monoclinic ordered Hf0.75Zr0.25O2 (space group Cm) / SevenNet-0+D3(BJ) (machine-learned potential) / transverse speed of sound in a polycrystal 2.830 km/s / elastic Debye temperature 437.6 K